## interstitial O near the interface of amorphous HfO2 on amorphous InGa3Zn2O8, 0.4 Å into the amorphous InGa3Zn2O8 from interface 2, bonded to 1 Ga + 1 Hf + 1 O at charge 0, bonded to 1 Ga + 2 Hf + 1 Zn at charge -2
DFT (r2SCAN) results
remark: one site in one model; a metastable level in HSE06; the glass itself may hold the carrier; the same calculation in HSE06 missed its lab check
Fermi level above the amorphous InGa3Zn2O8 VBM at which charge states 0 and -1 have equal formation energy: 1.12 eV
Fermi level above the amorphous InGa3Zn2O8 VBM at which charge states -1 and -2 have equal formation energy: 0.76 eV

## S-substituted BAs (F-43m, As-site dopant fraction 3.12%, dopant concentration 1.1×10²¹ cm⁻³), regularly spaced neutral dopants, constrained to the pristine r2SCAN cell, no SO coupling
LAK on r2SCAN geometries results
remark: not checked against measurements
root-mean-square matrix element for electron scattering by dopants, multiplied by the cell volume, at wavevector transfer 0.66 Å⁻¹ and 0.01 eV from the band edge: 22 eV Å³

## rutile (titania), Mg at the Ti position next to Mg at the Ti position, charge -1, spin 1/2, about C1 symmetry, nucleus: O with 3 Ti at 1.91 to 2.05 Å, 2.94 Å from the atom with the most spin
hybrid DFT (HSE06) results
remark: this charge is never the stable one
isotropic ¹⁷O HFCC: -3.48 MHz
anisotropic part b of the ¹⁷O hyperfine interaction (A∥ = a_iso + 2b): -4.48 MHz
C_Q(¹⁷O): 1.99 MHz
η_Q: 0.65
net spin within the atom's Voronoi cell: 0.024 electrons
s contribution to the site's PAW-sphere spin magnetisation: 0.001 electrons

## hydroxylated m-ZrO2(-111) slab with 4.5 bridge-bonded OH per nm² of surface, Co atom (in C12H10Co2O6; bonded to 6 C and Co) of reacted dicobalt hexacarbonyl tert-butylacetylene (rearranged), adsorption density 0.75 nm⁻²
r2SCAN+rVV10 results
remark: other products may be lower
smallest bonded Co–C distance: 1.76 angstrom
max. Co-C bond distance: 2.20 angstrom
internuclear distance of the cobalt-cobalt bond: 2.43 angstrom
z coordinate relative to the highest non-hydrogen atom of the slab without adsorbate: 2.8 angstrom